Calculated properties

Calculations on LiY$_{7}$Ni$_{7}$TiF$_{40}$ (P1) with r2SCAN+U yield a density of 3.92 g/cc and an energy relative to the most stable decomposition products of 84 meV/atom.